DFT results

| formula | symmetry | case | functional | −ΔE for reaction with Si(s) [eV per atom] | first-step silicon uptake by weight of starting material [%] |
|---|---|---|---|---|---|
| La<sub>2</sub>Cu<sub>2</sub>In | P4/mbm | species: Si | r²SCAN | 1.52 | 5.4 |